Calculated properties

formula, space group, functional, remark, formation energy from the elements [eV per atom]
Ga2AsCl, Pmn21, WC, doubtful: it includes the strain energy of another functional's geometry, -0.3